Computed values

| crystal | system | theory | remark | net charge of the adsorbed species by Bader partitioning [e] | adsorption-induced work function change [eV] |
|---|---|---|---|---|---|
| Cr(CO)₆ on Ru(0001) with one hcp-hollow O per four surface Ru atoms in a (2×2) arrangement | associative (non-dissociative) adsorption at 0.99 nm⁻² | r2SCAN+rVV10 | at best metastable, as a reacted form is lower in r2SCAN+rVV10 | -1.30 | -0.09 |